Pca2₁ HfO2 with 6.25% Tm on cation sites, compensated by vacancies on 1.56% of O sites (cell relaxed to zero stress, single Hf30Tm2O63 SQS, all units switched together via the tetragonal structure) was studied in DFT-LDA (remark: not checked against measurements; the tetragonal structure is distorted), where its ΔE_sw (switching barrier) equals 60.4 meV per formula unit, its energy of the polarization-reversed state with respect to the starting state, for a fixed dopant arrangement equals 12.9 meV per formula unit and its ferroelectric polarization P_s along c, half of the total reversal 2P_s equals 52.1 μC cm⁻².
wurtzite-type AlN with yttrium on 8.33% of the cation sites, filling adjoining basal planes sequentially (σ = 0, Al44Y4N48 cell, lowest unconstrained +P → −P path found for 48 f.u.) was studied in r²SCAN+rVV10 (remark: not checked against measurements), where its ΔE_sw (switching barrier) equals 82.8 meV per formula unit.
Within DFT (PBEsol), Pca2₁ HfO2 with 6.25% Y on cation sites, compensated by vacancies on 1.56% of O sites ((001) film, biaxial strain ε = 0%, one Hf30Y2O63 quasirandom cell, lowest-lying unconstrained +P to −P path found, 32 f.u.) (remark: not checked against measurements; the path passes a structure below both polar states) is found to have a ΔE_sw (switching barrier) of 31.3 meV per formula unit.
Pca2₁ ZrO2 with 6.25% In on cation sites, compensated by vacancies on 1.56% of O sites (Zr30In2O63 SQS (one configuration), (111) film strained biaxially by +2%, collective polarization reversal, anions crossing the cation planes, Pbcm-mediated) was studied in DFT-LDA (remark: not checked against measurements), where its ΔE_sw (switching barrier) equals 170.5 meV per formula unit, its energy of the polarization-reversed state with respect to the starting state, for a fixed dopant arrangement equals 13.4 meV per formula unit and its ferroelectric polarization P_s along c, half of the total reversal 2P_s equals 70.5 μC cm⁻².
Within HSE06 on r²SCAN+rVV10 geometries, (Na, In)-codoped w-ZnO with Na on 25% and In on 25% of cation sites (no applied stress, one quasirandom Zn24Na12In12O48 supercell, lowest-energy route found for polarity inversion of 48 f.u., path unconstrained) (remark: not checked against measurements) is found to have a ΔE_sw (switching barrier) of 21.1 meV per formula unit.
(Zn, Zr)-codoped w-AlN with Zn on 8.33% and Zr on 8.33% of cation sites ((0001) film, -2% biaxial strain, Al40Zn4Zr4N48 SQS cell, homogeneous polarization switching via the h-BN-like structure) was studied in DFT (PBEsol) (remark: not checked against measurements), where its ΔE_sw (switching barrier) equals 466.7 meV per formula unit, its energy of the polarization-reversed state with respect to the starting state, for a fixed dopant arrangement equals 3.5 meV per formula unit and its ferroelectric polarization P_s along c, half of the total reversal 2P_s equals 135.1 μC cm⁻².
Within HSE06 on r²SCAN+rVV10 geometries, Al0.75Sc0.25N (wurtzite), Si content 6.25% of cation sites, compensating cation vacancies 2.08% of cation sites ((0001) film, biaxial strain ε = -1%, one Al32Sc12Si3N48 quasirandom cell, lowest-lying unconstrained +P to −P path found, 48 f.u.) (remark: not checked against measurements) is found to have a ΔE_sw (switching barrier) of 68.0 meV per formula unit.
Within DFT (PBEsol), (In, Gd)-codoped w-AlN with In on 12.5% and Gd on 12.5% of cation sites (fully relaxed, one Al36In6Gd6N48 SQS, uniform switching through the layered hexagonal (P6_3/mmc) structure) (remark: not checked against measurements) is found to have a ΔE_sw (switching barrier) of 233.3 meV per formula unit, an energy of the polarization-reversed state with respect to the starting state, for a fixed dopant arrangement of 1.3 meV per formula unit and a ferroelectric polarization P_s along c, half of the total reversal 2P_s of 121.0 μC cm⁻².
Al0.75Sc0.25N (wurtzite), Hf content 6.25% of cation sites, compensating cation vacancies 2.08% of cation sites ((0001) film, biaxial strain ε = +1%, one Al32Sc12Hf3N48 quasirandom cell, lowest-lying unconstrained +P to −P path found, 48 f.u.) was studied in DFT (PBEsol) (remark: not checked against measurements), where its ΔE_sw (switching barrier) equals 37.9 meV per formula unit.
HfO2 (Pca2₁) doped with Ti at 12.5% of the cation sublattice (Hf28Ti4O64 SQS (one configuration), (111) film strained biaxially by -2%, collective polarization reversal, anions crossing the cation planes, Pbcm-mediated) was studied in r²SCAN+rVV10 (remark: not checked against measurements), where its ΔE_sw (switching barrier) equals 117.6 meV per formula unit, its energy of the polarization-reversed state with respect to the starting state, for a fixed dopant arrangement equals -3.9 meV per formula unit, its ferroelectric polarization P_s along c, half of the total reversal 2P_s equals 66.6 μC cm⁻² and its out-of-plane P_s equals 39.7 μC cm⁻².
(Be, Ge)-codoped w-GaN with Be on 8.33% and Ge on 8.33% of cation sites (fully relaxed, one Ga40Be4Ge4N48 SQS, uniform switching through the layered hexagonal (P6_3/mmc) structure) was studied in HSE06 on r²SCAN+rVV10 geometries (remark: not checked against measurements), where its ΔE_sw (switching barrier) equals 451.6 meV per formula unit.
Pca2₁ ZrO2 with 6.25% La on cation sites, compensated by vacancies on 1.56% of O sites ((111) film, +1% biaxial strain, Zr30La2O63 SQS cell, homogeneous polarization switching via the tetragonal phase) was studied in HSE06 on r²SCAN+rVV10 geometries (remark: not checked against measurements; the tetragonal structure is distorted), where its ΔE_sw (switching barrier) equals 39.8 meV per formula unit.
ZrO2:(La,Ta) in the polar Pca2₁ phase, on 6.25% and 6.25% of cation sites respectively ((001) film, biaxial strain ε = +2%, one Zr28La2Ta2O64 quasirandom cell, lowest-lying unconstrained +P to −P path found, 32 f.u.) was studied in r²SCAN+rVV10 (remark: not checked against measurements; the path passes a structure below both polar states; its saddle is one of uniform reversal), where its ΔE_sw (switching barrier) equals 7.9 meV per formula unit.
(Mg, Ge)-codoped w-AlN with Mg on 8.33% and Ge on 8.33% of cation sites (fully relaxed, one Al40Mg4Ge4N48 SQS, uniform switching through the layered hexagonal (P6_3/mmc) structure) was studied in DFT (PBEsol) (remark: not checked against measurements), where its ΔE_sw (switching barrier) equals 196.7 meV per formula unit, its energy of the polarization-reversed state with respect to the starting state, for a fixed dopant arrangement equals 2.2 meV per formula unit and its ferroelectric polarization P_s along c, half of the total reversal 2P_s equals 133.0 μC cm⁻².
Within HSE06 on r²SCAN+rVV10 geometries, Pca2₁ HfO2 with 6.25% Nd on cation sites, compensated by vacancies on 1.56% of O sites (Hf30Nd2O63 SQS (one configuration), (111) film strained biaxially by -2%, collective polarization reversal, anions crossing the cation planes, Pbcm-mediated) (remark: not checked against measurements) is found to have a ΔE_sw (switching barrier) of 169.8 meV per formula unit.
Within r²SCAN+rVV10, wurtzite-structure ZnO with 25% of its cation sites occupied by Be ((0001) film, biaxial strain ε = +2%, one Zn36Be12O48 quasirandom cell, lowest-lying unconstrained +P to −P path found, 48 f.u.) (remark: not checked against measurements) is found to have a ΔE_sw (switching barrier) of 47.6 meV per formula unit.